Computed values

At the DFT-PBEsol level, BaRh2GeP [Fmm2] shows a density of states within about 0.4 eV of the Fermi level of 0.455 states/eV per atom.